PBEsol (partly with r²SCAN force constants) + T-matrix and Boltzmann transport gives Ag on In's site in ZnInGaO4 (R3m) (ordered model, neutral, 2 unpaired electrons, 1e20 defects/cm³, averaged over directions) (remark: the same calculation in r2SCAN missed its lab check; leaves out scattering by the defect's spin or reorientation; the change in the bonds probably reaches beyond the atoms calculated; the real, disordered material conducts heat much less well; probably a little high, from the phonon mesh) a κ_L reduction at 300 K of 4.7 % and a 1/κ_defective − 1/κ_pristine at 300 K of 2.2 m K/kW.